Calculated properties

La2CoIr3 (space group R-3m) was studied in PBEsol+SOC, where its near-Fermi-level density of states (DOS, window half-width ≈ 0.4 eV) equals 1.034 states/eV per atom.
Within optB88-vdW, MnZrO3 (space group R3c, rhombohedral) is found to have a largest single-site spin moment (m_max) of 4.418 μB.
Within PET-OMat-S (machine-learned potential), a Zr dopant on an Y site (next to 2 Al and 6 Zn) in Y4Zn3Al (space group Pmmm, orthorhombic) (1 in 16) is found to have a substitution energy of 0.43 eV.
Cs2La2Bi2S (space group I4/mmm, tetragonal) was studied in hybrid DFT (HSE06), where its calculated energy band gap equals 0.00 eV.